Simulation summary

When Mg2Rh5BeB2 in P4/mbm, no. 127 is calculated with r2SCAN, the rhodium 4d occupation number per atom is 8.4, the occupied Rh 4d band center relative to the Fermi level is -2.79 eV, the boron 2p occupation number per atom is 2.4 and the occupied B 2p band center relative to the Fermi level is -4.63 eV.